Simulation summary

Calculations on C15b ZrNi5 with MS2 yield a spin moment of zirconium of 0.11 μB and a spin moment of nickel of 0.88 μB.
With r²SCAN+D4, we obtain for Zr3Al [Pm-3m] a spin moment of zirconium of 0.00 μB.
Calculations on cubic Laves phase ZrCo2 with r²SCAN+rVV10 yield a spin moment of zirconium of 0.33 μB and a spin moment of cobalt of 1.37 μB.
With B3LYP, we obtain for C15 ZrZn2 a spin moment of zirconium of 0.65 μB.
With HSE, we obtain for ZrAu2 [I4/mmm, No. 139] a spin moment of zirconium of 0.24 μB.